First-principles data

With HSE06, we obtain for CrVNbN₃ (I4mm) (with the lattice vectors of CrTiNbN₃) (remark: doubtful) a net spin moment of 0.22 μ_B/atom.

With HSE03, we obtain for RuRhCo4 (C2/m) (remark: doubtful: the cells may be in different spin or electronic states, so their differences needn't come from the stated change) a net spin moment of 1.79 μ_B/atom.

With rVV10, we obtain for Pt₃Ni₄Cu (I4/mmm) (at 10 GPa) a net spin moment of 0.41 μ_B/atom.

With SOGGA, we obtain for WMnSe₄ (C2/m) a net spin moment of 0.37 μ_B/atom.

Calculations on CoW₃ (Fm3̄m) with GGA-PBEsol yield a net spin moment of 0.33 μ_B/atom.

Calculations on TiNbCo₄ (Pmma) with r²SCAN (remark: doubtful) yield a net spin moment of 0.89 μ_B/atom.

Calculations on CrAu2 (I4/mmm) with BLYP yield a net spin moment of 0.00 μ_B/atom.

Calculations on ErV2 (P6/mmm) with GGA-PBEsol yield a net spin moment of 0.87 μ_B/atom.

Calculations on KRuO3 (P21/c) (+1% biaxial strain in the (001) plane) with HSE06 (remark: doubtful: two programs disagree under PBEsol) yield a net spin moment of 0.20 μ_B/atom.

With LDA, we obtain for VSnPtSe₆ (Cm) (spin-polarized, FM) a net spin moment of 0.14 μ_B/atom.

With r²SCAN, we obtain for K₂CrAs₂O₈ (Pba2) a net spin moment of 0.15 μ_B/atom.

Calculations on BaMoF₆ (R3̄) (under +2.25% shear between [112̄0] and [0001]) with HSE06 yield a net spin moment of 0.25 μ_B/atom.

With MN15-L, we obtain for Rb₂CuTlF₆ (Fm3̄m) a net spin moment of 0.03 μ_B/atom.

With r²SCAN, we obtain for VZn₅Ag₂ (I4/mmm) (with the lattice vectors of VAu₅Ag₂) (remark: doubtful) a net spin moment of 0.33 μ_B/atom.

With GGA-PBEsol, we obtain for Ni₇Cd (Fm3̄m) (remark: doubtful) a net spin moment of 0.38 μ_B/atom.

Calculations on RuCo₃Ni₃ (R3m) (ε_biax = +2.25% in the (0001) plane) with mTASK yield a net spin moment of 1.33 μ_B/atom.

Calculations on NpMn₂Si₂ (P4/mmm) with rMS-RPBEl (remark: doubtful) yield a net spin moment of 0.10 μ_B/atom.

With GGA-PBEsol, we obtain for BeAg2VSe4 (I-4) a net spin moment of 0.12 μ_B/atom.

Calculations on Mn₃Rh (P4̄m2) with GGA-PBEsol yield a net spin moment of 0.00 μ_B/atom.

With r²SCAN, we obtain for TiMnFePt (Pmmm) (uniaxial [001] strain of +2.4%, laterally clamped) (remark: doubtful) a net spin moment of 1.23 μ_B/atom.

Calculations on ZrFeCo₄ (F4̄3m) (ε_biax = -2.4% in the (001) plane) with r²SCAN yield a net spin moment of 1.44 μ_B/atom.

With rMS-RPBEl, we obtain for LiRuC₂O₆ (R3̄) a net spin moment of 0.10 μ_B/atom.

Calculations on RuCo₃ (P4/mmm) (with the lattice vectors of FeCo₃) with r²SCAN yield a net spin moment of 1.83 μ_B/atom.

Calculations on Mn₅Ga₃ (I4/mcm) with r²SCAN yield a net spin moment of 2.25 μ_B/atom.

With RS-DDH, we obtain for CsK₂MnO₄ (I4̄2m) a net spin moment of 0.25 μ_B/atom.

Calculations on Co₇In (Fm3̄m) (at 5 GPa) with r²SCAN yield a net spin moment of 1.45 μ_B/atom.

With optB88-vdW, we obtain for HfMnO₄ (P2₁/c) a net spin moment of 0.00 μ_B/atom.

With BEEF-vdW, we obtain for Mn2Ga3 (P-3m1) (spins ferromagnetic) a net spin moment of 0.70 μ_B/atom.

Calculations on Co₂NiCu (P2₁/m) (uniaxial strain ∥ [100]: -1.5%) with r²SCAN yield a net spin moment of 1.08 μ_B/atom.

Calculations on Gd₄PtHg₂Ga (Pmmm) with HSE06 yield a net spin moment of 3.65 μ_B/atom.

With LDA, we obtain for VBBiO (P4/nmm) a net spin moment of 0.41 μ_B/atom.

With r²SCAN, we obtain for SrVF₆ (C2/m) (with the lattice vectors of SrMoF₆) a net spin moment of 0.12 μ_B/atom.